DFT results

| Formula | Space group | Method | Volume [Å³ per atom] |
|---|---|---|---|
| LiNbRhIn | #216 | MS-B86bl | 16 |